Simulation summary

Calculations on a monoclinic Ni₄Pt₃Co₂(001) slab in C2/m, No. 12 (11.1 Å thin film) with HSE06 (remark: doubtful: the run may have ended in a false, metastable or unconverged electronic or spin state) yield a largest spin moment on one atom of 2.408 μB.
With GAM, we obtain for a neutral B interstitial in Sr4TaTi3O12 in Im-3m (40-atom cell) a density of states within about 0.4 eV of the Fermi level of 0.249 states/eV per atom.
With r2SCAN, we obtain for the (001) surface of LaY4P5 in Immm (10.0 Å film) a mean distance to the nearest neighbour of 2.784 Å, a distance between the film's outermost nuclei of 8.217 Å and a shortest distance between two atoms of 2.699 Å.
Calculations on an orthorhombic SnPt₅(100) slab in Cmmm, No. 65 (10.0 Å thin film) with TM yield a work function of 5.18 eV.